Simulation summary

monoclinic La$_{2}$Co$_{3}$RhPt$_{6}$ (C2/m, monoclinic) was studied in PBEsol+DMFT (remark: not the ground state), where its calculated band gap equals 0.00 eV.
Within HSE, Mg$_{Al}$ (site 2 of 4) in monoclinic GaAlP$_{2}$ (C2, monoclinic) (1 in 8) (remark: doubtful) is found to have a net spin moment of the cell of 0.498 μB and a largest spin moment on one atom of 0.090 μB.